Simulation summary

| Formula | Symmetry | Method | Result |
|---|---|---|---|
| RbGdMgSe3 | Cmcm | r2SCAN+rVV10 | AFM–PM transition temperature TN 3.6 K |
| C1 Cr1 Ge1 Ti1 | P-3m1 | r2SCAN | AFM–PM transition temperature TN 683 K; θCW 273 K; highest magnon speed 38 km s⁻¹ |